Simulation summary

Within r²SCAN, copper in an interstitial position next to substitutional carbon on the silicon site in α-quartz silicon(IV) oxide (space group P3221, trigonal) (charge 0, C1 symmetry, local vibrational mode: the 3rd highest of 3, in a phonon gap) (remark: its lab check passed, but had no case like this) is found to have an isotope shift of the harmonic wavenumber (¹³C in place of ¹²C at the defect's C) of -12.6 cm-1.

Within r²SCAN on r²SCAN+rVV10 geometries, a surface Hf atom (bonded to 4 F and 4 O; 2.2 Å below the adsorbate-free surface's top heavy atom) beside intact adsorbed XeF2 on fluorinated m-HfO2(-111) at a coverage of 18.3 F atoms nm⁻² (adsorbed at a surface density of 0.76 × 10¹⁴ per cm²) (remark: the surface is metastable, as it has a lower form; a bond of the surface opens) is found to have a Bader charge of Hf (ground state) of 2.73 e and a Bader charge of Hf (with the core hole, counting its charge) of 2.93 e.